formula  symmetry  functional  result
CsTlOsO4  I-4  r2SCAN+rVV10 shifted to the HSE06 gap  real part of the refractive index at 589 nm with the electric field perpendicular to c 2.13; refractive index n in the crystallographic c direction at λ = 589 nm 1.91
BiMnSe2Br  C2/m  r2SCAN+rVV10 shifted to the HSE06 gap  RI at 589 nm (26° from the c axis) 3.12; refractive index at 589 nm in a direction 40° from the a axis 3.63; refractive index at 589 nm in a direction 32° from the b axis 3.68
Sr2Ag2TeSF2  P4mm  r2SCAN shifted to the HSE06 gap  real part of the refractive index at 589 nm with the electric field perpendicular to c 2.56; refractive index n in the crystallographic c direction at λ = 589 nm 2.50
Ba2GeTe2Se2  P21/m  r2SCAN+rVV10 shifted to the HSE06 gap  b-axis refractive index at 589 nm 2.71; refractive index at 589 nm nearly normal to the bc plane 2.85; RI at 589 nm (5° from the c axis) 3.18
RbMg2Cd2As3  R-3m  r2SCAN+rVV10 shifted to the HSE06 gap  real part of the refractive index at 589 nm with the electric field perpendicular to c 3.30; refractive index n in the crystallographic c direction at λ = 589 nm 3.26
Ac3WO7  Cmcm  r2SCAN+U shifted to the HSE06 gap  refractive index na at 589 nm 2.21; b-axis refractive index at 589 nm 2.23; refractive index n in the crystallographic c direction at λ = 589 nm 2.19
CeCu2P2  P-3m1  r2SCAN shifted to the HSE06 gap  real part of the refractive index at 589 nm with the electric field perpendicular to c 4.97; refractive index n in the crystallographic c direction at λ = 589 nm 5.89
Tl4PuSe4  C2/m  r2SCAN+rVV10 shifted to the HSE06 gap  b-axis refractive index at 589 nm 3.39; RI at 589 nm (10° from the c axis) 3.38; refractive index at 589 nm nearly normal to the bc plane 3.50
FeSbO4  I-4m2  r2SCAN+U shifted to the HSE06 gap  real part of the refractive index at 589 nm with the electric field perpendicular to c 2.08; refractive index n in the crystallographic c direction at λ = 589 nm 2.06
Cd(NO3)2·4H2O  Fdd2  r2SCAN+rVV10 shifted to the HSE06 gap  refractive index na at 589 nm 1.64; b-axis refractive index at 589 nm 1.65; refractive index n in the crystallographic c direction at λ = 589 nm 1.54
K3Sr2PaTe6  C2/m  r2SCAN shifted to the HSE06 gap + SOC  refractive index at 589 nm approximately along c* 2.53; b-axis refractive index at 589 nm 2.71; refractive index at 589 nm in a direction 3° from the a axis 2.72
TaO(PO4)  Cc  r2SCAN shifted to the HSE06 gap  refractive index at 589 nm in a direction 29° from the a axis 1.83; b-axis refractive index at 589 nm 1.84; RI at 589 nm (59° from the c axis) 2.04